First-principles data

With LDA (VWN), we obtain for PtTe (R-3m) a density of states within about 0.2 eV of the Fermi level of 0.469 states/eV per atom and a mean Fermi velocity of 7.907 10⁵ m/s.
With HISS, we obtain for CdMnTe2 (Pmm2) (on the lattice of CdZnTe2) a magnetic moment of 1.25 μB/atom.
Calculations on aluminum phosphate (P2₁) (+1.2% biaxial strain in the (001) plane) with SOGGA yield an energy relative to the unstrained cell of -0.064 meV/atom and a mean in-plane stress, positive in tension of 0.304 GPa.
With mBJ, we obtain for Ba₂CdO₃ (Immm) (remark: doubtful) a hole mass (harmonic mean over directions) of 1.193 m_e.
With SevenNet-0 (machine-learned potential), we obtain for HgCd₃SeTe₃ (R3m) an elastic constant C44 of 8.39 GPa, a Poisson's ratio (Hill average) of 0.374, a longitudinal speed of sound in a polycrystal of 2.859 km/s, a transverse speed of sound in a polycrystal of 1.281 km/s and an elastic Debye temperature of 131.4 K.
Calculations on orthorhombic lanthanum gallate with r²SCAN+D4 yield a lowest optical phonon at the zone centre (negative if imaginary) of 64.35 cm⁻¹, a mean electronic relative permittivity of 4.627 and a long-wavelength refractive index (mean over directions) of 2.151.
Calculations on Y₂CS (R3m) (-2.25% biaxial strain in the (11-20) plane) with DFT (PBEsol) yield an energy relative to the unstrained cell of 14.75 meV/atom and a mean in-plane stress, positive in tension of -5.580 GPa.
With r2SCAN meta-GGA, we obtain for Na₂PbSnCl₆ (R3) a lowest optical phonon at the zone centre (negative if imaginary) of 52.42 cm⁻¹.